{"compound": "Na3Sr3Zn3Bi2As", "space_group": "Imm2, No. 44", "method": "DFT (r2SCAN)", "mean separation ⟨d⟩ between arsenic and its 8 closest neighbors [Å]": 3.189}